DFT results

PBEsol predicts that YMg2Si2 (P4/mmm) has an energy of formation of -0.42 eV per atom.